Within GGA-PBE, theta-TaN (uniaxial [0001] strain of +1.2%) is found to have a mean transverse strain of -0.199 %.
Within PET-OMAD-S (machine-learned potential), Ti2GaSi (P63/mmc) is found to have a lowest optical phonon at the zone centre (negative if imaginary) of 86.74 cm⁻¹.